Relaxed structures from a DFT study of interstitial Cu at the perfect basal screw dislocation in GaN (P63mc)

They can include metastable forms and reference structures, such as a clean host or a free molecule. Learned potentials proposed many of the starting structures, and made any amorphous part.

The defect in the dipole's cell (CuGa288N288, charge -1), relaxed in r2SCAN:
577
Lattice="16.6421 -15.5336 1.5917 16.5744 15.5336 -1.592 0 0 12.7345" pbc="T T T"
N 23.27 7.45 -0.712
Ga 10.371 8.062 -0.595
N 12.213 7.437 -0.459
Ga 21.435 8.097 -0.536
N 21.437 10.051 -0.502
Ga 12.216 10.659 -0.451
N 21.434 4.881 -0.447
Ga 12.219 5.491 -0.415
Ga 17.737 5.511 -0.351
N 17.736 7.462 -0.42
Ga 15.896 8.093 -0.398
N 15.902 10.041 -0.384
Ga 17.739 10.684 -0.392
N 15.901 4.866 -0.326
N 17.74 12.634 -0.309
Ga 15.901 13.268 -0.268
N 12.2 2.259 -0.197
N 17.724 2.279 -0.188
Ga 15.892 2.916 -0.175
N 15.93 -0.315 0.107
Ga 17.766 0.331 0.06
N 21.453 -0.324 0.186
Ga 12.234 0.315 0.163
N 3.862 2.275 0.22
Ga 29.758 2.915 0.226
N 17.771 -2.899 0.301
Ga 15.934 -2.266 0.28
N 12.243 -2.919 0.375
Ga 21.48 -2.276 0.421
N 10.425 -0.325 0.367
Ga 23.271 0.347 0.418
N 26.043 2.246 0.395
Ga 10.412 -2.268 0.521
N 10.405 -5.496 0.642
Ga 7.609 2.901 0.571
N 7.612 4.847 0.626
Ga 26.06 5.496 0.618
Ga 23.309 -4.883 0.712
N 23.289 -2.95 0.745
Ga 6.702 -4.845 0.925
N 24.227 4.867 0.935
Ga 24.205 8.095 0.855
N 27.027 -5.531 1
N 6.691 -2.889 0.959
Ga 24.242 2.915 0.954
Ga 9.443 5.48 0.979
N 9.433 7.427 0.98
Ga 27.04 -2.287 1.149
Ga 20.498 5.517 1.141
N 20.498 7.469 1.066
Ga 13.133 8.084 1.141
N 13.141 10.03 1.146
Ga 20.504 10.686 1.106
Ga 4.855 -2.268 1.176
N 9.392 2.244 1.243
N 13.141 4.856 1.199
N 18.657 4.881 1.246
N 14.973 7.453 1.193
Ga 18.659 8.1 1.164
N 18.665 10.05 1.189
Ga 14.975 10.677 1.211
N 28.875 -2.931 1.256
Ga 6.645 0.351 1.321
N 20.456 2.283 1.31
Ga 14.975 5.504 1.251
N 14.98 12.625 1.308
Ga 18.661 13.272 1.29
N 4.84 -0.318 1.399
N 27.096 -0.347 1.386
N 14.957 2.271 1.428
Ga 13.127 2.91 1.385
Ga 18.637 2.929 1.383
N 32.554 -0.317 1.502
Ga 1.159 0.332 1.505
Ga 28.883 0.316 1.496
N 15.02 -13.259 1.749
N 18.66 -0.313 1.69
Ga 14.982 0.322 1.672
Ga 20.481 0.346 1.684
Ga 18.681 -12.611 1.766
N 13.162 -0.325 1.766
N 28.834 2.269 1.811
N 18.697 -10.662 1.92
Ga 15.019 -10.029 1.929
N 15.003 -2.911 1.884
Ga 13.168 -2.273 1.938
Ga 18.688 -2.265 1.889
Ga 4.795 2.927 1.851
N 13.187 -10.668 1.994
Ga 20.534 -10.023 2.009
N 15.011 -8.078 1.993
Ga 18.695 -7.439 2.012
N 18.696 -5.492 1.994
Ga 15.01 -4.859 1.983
N 20.52 -2.905 2.005
Ga 9.444 0.317 1.952
N 6.59 2.241 2.035
Ga 27 2.908 1.972
N 20.532 -8.079 2.106
Ga 13.17 -7.446 2.057
N 13.172 -5.497 2.066
Ga 20.538 -4.854 2.076
N 9.469 -8.081 2.224
Ga 9.475 -4.852 2.245
N 9.463 -2.902 2.155
N 24.325 -0.331 2.165
N 27.003 4.861 2.174
Ga 6.663 5.487 2.209
Ga 24.239 -7.459 2.334
N 24.248 -5.513 2.324
Ga 24.253 -2.261 2.327
N 7.637 -5.483 2.493
Ga 7.641 -2.254 2.54
Ga 23.267 5.519 2.521
N 23.265 7.47 2.464
Ga 26.084 -4.869 2.568
N 23.185 2.251 2.634
N 10.386 4.844 2.608
Ga 10.364 8.081 2.585
Ga 21.428 8.106 2.641
N 26.077 -2.926 2.689
N 21.423 4.895 2.734
N 12.206 7.446 2.725
N 21.436 10.058 2.68
Ga 12.206 10.671 2.731
N 3.924 -2.896 2.768
N 7.689 -0.312 2.758
Ga 10.375 2.903 2.834
Ga 12.216 5.497 2.77
Ga 17.727 5.518 2.828
N 17.732 7.467 2.761
Ga 15.893 8.096 2.785
N 15.901 10.045 2.798
Ga 17.737 10.686 2.79
Ga 29.782 -2.271 2.875
Ga 26.047 0.309 2.946
Ga 21.391 2.941 2.856
N 15.891 4.871 2.855
N 17.738 12.636 2.873
Ga 15.899 13.27 2.913
Ga 3.907 0.342 3.042
N 12.201 2.26 2.989
N 17.694 2.282 2.99
Ga 15.87 2.922 3.006
N 2.087 -0.313 3.069
N 29.803 -0.324 3.071
Ga 31.619 0.325 3.111
Ga 17.693 0.333 3.227
N 17.766 -13.256 3.339
N 15.879 -0.321 3.281
N 21.411 -0.313 3.32
Ga 12.236 0.315 3.348
Ga 15.933 -12.615 3.355
N 3.864 2.277 3.404
Ga 29.749 2.914 3.411
N 15.941 -10.666 3.51
Ga 17.775 -10.024 3.519
N 17.752 -2.911 3.481
Ga 15.919 -2.27 3.462
Ga 23.21 0.382 3.459
N 26 2.267 3.546
N 21.463 -10.658 3.603
Ga 12.258 -10.031 3.607
N 17.771 -8.077 3.597
Ga 15.931 -7.442 3.585
N 15.929 -5.494 3.579
Ga 17.769 -4.857 3.574
N 12.245 -2.916 3.56
Ga 21.452 -2.269 3.6
N 10.427 -0.324 3.552
N 12.244 -8.078 3.657
Ga 21.467 -7.445 3.711
N 21.47 -5.5 3.683
Ga 12.247 -4.863 3.663
Ga 10.414 -2.267 3.705
Ga 10.404 -7.441 3.8
N 10.407 -5.489 3.825
Ga 7.609 2.902 3.754
N 7.612 4.848 3.808
Ga 26.059 5.513 3.793
N 23.302 -8.097 3.901
Ga 23.306 -4.844 3.884
N 23.281 -2.895 3.894
Ga 24.203 8.103 4.038
Ga 6.702 -4.84 4.108
N 6.692 -2.886 4.142
Ga 24.203 2.971 4.075
N 24.222 4.912 4.088
N 27.012 -5.505 4.174
Ga 9.441 5.487 4.159
N 9.427 7.436 4.158
N 20.492 7.485 4.245
Ga 27.012 -2.26 4.324
Ga 20.48 5.539 4.317
Ga 13.132 8.089 4.323
Ga 18.653 8.107 4.347
N 13.14 10.036 4.323
Ga 20.502 10.689 4.289
N 28.85 -2.917 4.435
Ga 4.856 -2.266 4.359
N 9.392 2.244 4.428
N 13.141 4.857 4.382
N 18.644 4.889 4.424
Ga 14.974 5.507 4.438
N 14.973 7.456 4.377
N 18.662 10.056 4.372
Ga 14.973 10.68 4.392
N 27.026 -0.317 4.526
Ga 6.647 0.351 4.506
N 20.416 2.291 4.473
N 14.977 12.629 4.487
Ga 18.66 13.273 4.472
N 4.843 -0.316 4.583
N 14.959 2.272 4.621
Ga 13.128 2.911 4.572
Ga 18.605 2.939 4.558
N 32.55 -0.315 4.679
Ga 1.155 0.333 4.686
Ga 28.838 0.319 4.667
N 18.568 -0.326 4.832
Ga 20.361 0.344 4.783
N 15.011 -13.259 4.933
Ga 14.983 0.322 4.869
Ga 18.683 -12.609 4.952
N 13.162 -0.323 4.957
N 28.805 2.271 4.988
Ga 4.796 2.928 5.035
N 18.699 -10.659 5.106
Ga 15.016 -10.029 5.114
N 15.003 -2.91 5.075
Ga 13.168 -2.271 5.126
Ga 18.673 -2.271 5.065
Ga 9.446 0.317 5.138
Ga 26.967 2.906 5.141
N 13.183 -10.669 5.179
Ga 20.535 -10.018 5.194
N 15.01 -8.079 5.178
Ga 13.169 -7.445 5.243
Ga 18.693 -7.442 5.197
N 18.689 -5.497 5.179
Ga 15.009 -4.858 5.17
N 20.502 -2.931 5.169
N 24.278 -0.294 5.213
N 6.591 2.241 5.219
N 20.534 -8.072 5.291
N 13.171 -5.496 5.251
Ga 20.532 -4.866 5.253
N 9.465 -2.899 5.339
N 9.47 -8.067 5.405
Ga 9.475 -4.849 5.43
N 26.99 4.86 5.35
Ga 6.663 5.489 5.39
Ga 24.234 -7.44 5.515
N 24.239 -5.486 5.501
Ga 24.229 -2.221 5.503
N 23.261 7.482 5.644
N 7.637 -5.477 5.676
Ga 7.642 -2.254 5.725
N 23.156 2.413 5.678
Ga 23.258 5.531 5.693
Ga 26.076 -4.846 5.751
N 10.386 4.846 5.789
Ga 10.368 8.075 5.76
Ga 21.424 8.111 5.825
N 26.059 -2.898 5.871
N 7.691 -0.311 5.943
N 21.401 4.936 5.909
N 12.209 7.443 5.906
N 17.734 7.469 5.948
N 21.433 10.061 5.863
Ga 12.21 10.674 5.911
N 3.923 -2.893 5.95
Ga 29.778 -2.265 6.05
Ga 10.376 2.904 6.017
Ga 21.35 2.996 6
N 15.896 4.869 6.04
Ga 12.218 5.496 5.953
Ga 17.73 5.519 6.018
Ga 15.894 8.097 5.969
N 15.9 10.046 5.979
Ga 17.736 10.688 5.974
Ga 25.994 0.325 6.128
N 17.737 12.638 6.055
Ga 15.897 13.271 6.092
N 2.085 -0.312 6.249
N 29.795 -0.318 6.228
Ga 3.906 0.342 6.225
N 12.202 2.26 6.176
N 17.71 2.281 6.187
Ga 15.881 2.919 6.198
N 21.208 -0.364 6.343
Ga 31.612 0.327 6.283
Ga 22.958 0.511 6.295
Ga 17.723 0.329 6.435
N 17.762 -13.255 6.522
Ga 15.928 -12.615 6.538
N 15.899 -0.318 6.48
Ga 12.238 0.316 6.538
N 3.863 2.276 6.587
Ga 29.733 2.914 6.588
N 15.939 -10.666 6.694
Ga 17.773 -10.024 6.704
N 12.246 -2.915 6.747
N 17.759 -2.903 6.675
Ga 15.924 -2.267 6.651
N 10.429 -0.324 6.739
N 25.971 2.266 6.725
N 21.464 -10.658 6.786
Ga 12.249 -10.033 6.789
N 12.241 -8.08 6.841
N 17.77 -8.076 6.783
Ga 15.931 -7.441 6.77
N 15.931 -5.492 6.765
Ga 12.247 -4.862 6.849
Ga 17.771 -4.852 6.761
Ga 21.436 -2.262 6.754
Ga 21.469 -7.436 6.897
N 21.475 -5.486 6.869
Ga 10.414 -2.268 6.892
Ga 7.609 2.901 6.937
Ga 10.402 -7.437 6.985
N 10.406 -5.486 7.01
N 7.612 4.848 6.99
Ga 26.055 5.513 6.976
N 23.302 -8.095 7.078
Ga 23.31 -4.815 7.071
N 23.291 -2.845 7.096
Ga 24.184 2.993 7.203
Ga 24.2 8.088 7.229
N 27.021 -5.515 7.338
Ga 6.701 -4.843 7.294
N 6.691 -2.887 7.327
N 24.216 4.93 7.256
Ga 9.443 5.483 7.342
N 9.433 7.431 7.339
N 20.495 7.491 7.435
Ga 4.855 -2.268 7.544
Ga 27.018 -2.252 7.511
Ga 20.487 5.547 7.515
Ga 13.135 8.084 7.504
Ga 18.656 8.108 7.534
N 13.143 10.03 7.502
Ga 20.504 10.685 7.476
N 28.861 -2.915 7.613
N 9.391 2.244 7.61
N 13.146 4.855 7.565
N 18.655 4.884 7.61
Ga 14.98 5.504 7.623
N 14.976 7.453 7.561
N 18.661 10.057 7.556
Ga 14.976 10.679 7.575
N 27.043 -0.309 7.688
Ga 6.646 0.351 7.689
N 20.47 2.297 7.662
N 14.984 12.627 7.669
Ga 18.659 13.272 7.655
N 4.841 -0.317 7.767
Ga 28.85 0.322 7.833
N 14.966 2.272 7.809
Ga 13.134 2.909 7.757
Ga 18.642 2.93 7.751
N 32.546 -0.314 7.853
Ga 1.153 0.332 7.866
N 18.65 -0.311 8.049
Ga 20.475 0.338 7.98
N 15 -13.257 8.113
Ga 18.682 -12.609 8.134
N 13.172 -0.323 8.145
Ga 14.996 0.323 8.062
N 28.799 2.272 8.169
Ga 4.795 2.927 8.217
N 18.699 -10.66 8.289
Ga 15.011 -10.029 8.297
N 15.007 -2.908 8.263
Ga 13.171 -2.271 8.312
Ga 18.692 -2.261 8.256
Ga 9.445 0.317 8.322
Ga 26.947 2.89 8.334
N 13.176 -10.67 8.361
Ga 20.535 -10.02 8.375
N 15.008 -8.078 8.362
Ga 13.166 -7.448 8.428
Ga 18.695 -7.437 8.38
N 13.172 -5.498 8.436
N 18.696 -5.49 8.363
Ga 15.01 -4.857 8.355
Ga 20.539 -4.855 8.441
N 20.523 -2.908 8.363
N 6.59 2.241 8.401
N 20.534 -8.075 8.47
N 9.463 -2.903 8.524
Ga 23.228 0.637 8.522
N 26.978 4.849 8.535
N 9.47 -8.068 8.588
Ga 9.472 -4.854 8.616
Ga 6.663 5.486 8.573
Ga 24.238 -7.451 8.69
N 24.252 -5.501 8.674
Ga 24.316 -2.311 8.765
N 23.27 7.446 8.84
N 7.634 -5.486 8.863
Ga 26.107 -4.894 8.935
Ga 7.641 -2.255 8.909
N 23.257 2.514 8.932
Ga 23.283 5.474 8.908
Ga 10.374 8.056 8.95
N 10.388 4.843 8.972
Ga 21.436 8.096 9.016
N 21.437 10.051 9.049
N 26.143 -2.976 9.064
N 3.922 -2.896 9.135
N 24.574 -0.496 9.055
N 7.689 -0.312 9.127
N 21.413 4.922 9.099
Ga 12.222 5.49 9.136
N 12.217 7.435 9.09
N 17.737 7.464 9.132
Ga 12.222 10.658 9.097
Ga 29.784 -2.269 9.232
Ga 10.376 2.902 9.199
Ga 21.404 2.977 9.209
N 15.903 4.867 9.225
Ga 17.739 5.513 9.204
Ga 15.897 8.093 9.153
N 15.901 10.042 9.164
Ga 17.737 10.686 9.159
N 17.738 12.636 9.24
Ga 15.899 13.269 9.278
N 2.082 -0.312 9.431
N 29.802 -0.319 9.407
Ga 3.904 0.341 9.408
Ga 26.183 0.292 9.439
N 12.202 2.259 9.358
N 17.73 2.282 9.373
Ga 15.897 2.916 9.382
Ga 31.62 0.326 9.463
N 21.458 -0.325 9.618
Ga 17.767 0.333 9.632
N 17.759 -13.256 9.703
Ga 15.925 -12.615 9.716
N 15.931 -0.314 9.667
Ga 12.239 0.315 9.72
Ga 15.935 -2.264 9.836
N 3.862 2.276 9.769
Ga 29.738 2.913 9.766
N 15.938 -10.665 9.875
Ga 17.773 -10.023 9.886
N 15.937 -5.49 9.948
Ga 17.777 -4.848 9.946
N 12.245 -2.917 9.929
N 17.772 -2.897 9.862
Ga 21.491 -2.28 9.947
N 10.429 -0.325 9.921
N 21.463 -10.659 9.969
Ga 12.239 -10.041 9.974
N 12.238 -8.085 10.025
N 17.772 -8.075 9.965
Ga 15.933 -7.44 9.953
Ga 12.245 -4.864 10.032
N 26.042 2.238 9.961
Ga 21.464 -7.449 10.079
N 21.467 -5.504 10.053
Ga 10.413 -2.269 10.075
Ga 7.608 2.9 10.12
Ga 10.398 -7.447 10.172
N 10.405 -5.493 10.195
N 7.611 4.847 10.175
Ga 26.046 5.48 10.174
N 23.303 -8.098 10.261
Ga 23.315 -4.888 10.263
N 23.311 -2.961 10.304
Ga 24.204 8.084 10.41
N 27.035 -5.541 10.537
Ga 6.701 -4.846 10.478
N 6.69 -2.889 10.511
Ga 24.219 2.835 10.526
N 24.225 4.84 10.496
Ga 9.444 5.476 10.528
N 9.437 7.422 10.529
Cu 23.229 -0.229 10.64
N 20.499 7.475 10.623
Ga 4.854 -2.269 10.727
Ga 27.051 -2.295 10.704
N 13.146 4.853 10.75
Ga 20.502 5.525 10.705
N 14.978 7.45 10.745
Ga 13.137 8.079 10.691
Ga 18.66 8.101 10.717
N 13.146 10.024 10.695
N 18.663 10.052 10.74
Ga 20.505 10.683 10.658
N 28.891 -2.935 10.804
N 9.391 2.244 10.792
N 18.665 4.878 10.799
Ga 14.981 5.501 10.805
Ga 14.979 10.675 10.761
Ga 18.66 13.27 10.84
N 4.839 -0.318 10.95
Ga 6.644 0.351 10.873
N 20.499 2.291 10.851
Ga 13.135 2.908 10.938
Ga 18.666 2.923 10.938
N 14.99 12.622 10.859
N 27.156 -0.361 10.963
N 32.547 -0.315 11.039
N 14.967 2.27 10.986
Ga 1.155 0.331 11.05
Ga 28.92 0.318 11.051
N 18.72 -0.301 11.24
Ga 15 0.322 11.237
Ga 20.581 0.348 11.201
N 15.005 -13.258 11.294
Ga 18.68 -12.611 11.316
N 13.175 -0.323 11.324
N 15.008 -2.908 11.442
Ga 18.712 -2.253 11.439
N 28.84 2.268 11.364
Ga 4.794 2.925 11.401
N 13.177 -10.67 11.541
N 18.697 -10.662 11.471
Ga 15.011 -10.03 11.478
N 15.01 -8.079 11.544
N 18.702 -5.487 11.546
Ga 15.011 -4.857 11.537
Ga 13.172 -2.272 11.493
Ga 9.442 0.316 11.503
Ga 27 2.899 11.533
Ga 20.534 -10.024 11.56
Ga 13.168 -7.449 11.608
Ga 18.697 -7.436 11.563
N 13.173 -5.499 11.618
Ga 20.546 -4.85 11.625
N 20.542 -2.898 11.553
N 6.59 2.24 11.585
N 20.533 -8.08 11.656
N 9.462 -2.904 11.707
N 27.001 4.853 11.729
N 9.467 -8.09 11.776
Ga 9.472 -4.855 11.799
Ga 6.662 5.483 11.76
Ga 24.241 -7.47 11.882
N 24.257 -5.527 11.876
N 7.635 -5.49 12.046
Ga 24.314 -2.355 11.952
Ga 26.108 -4.912 12.121
Ga 7.64 -2.255 12.092
N 24.496 -0.477 12.052
Ga 23.283 5.488 12.082
N 23.225 2.226 12.243
N 10.387 4.842 12.159
N 26.138 -2.989 12.25
N 3.923 -2.898 12.319
N 7.687 -0.312 12.309
Ga 29.793 -2.276 12.425
Ga 10.374 2.901 12.383
Ga 21.43 2.92 12.418
N 2.082 -0.313 12.617
N 29.83 -0.329 12.627
Ga 3.904 0.341 12.592
Ga 26.144 0.28 12.556
Ga 31.637 0.325 12.662
N 17.762 -13.257 12.886
Ga 15.928 -12.616 12.899
N 15.939 -10.666 13.057
Ga 17.774 -10.024 13.068
N 17.773 -8.075 13.147
Ga 15.933 -7.441 13.135
N 15.936 -5.491 13.13
Ga 17.776 -4.849 13.125
N 21.462 -10.661 13.153
Ga 12.254 -10.035 13.159
N 12.243 -8.082 13.209
N 21.466 -5.504 13.238
Ga 12.245 -4.866 13.213
Ga 21.463 -7.45 13.263
Ga 10.4 -7.45 13.351
N 23.301 -8.102 13.451
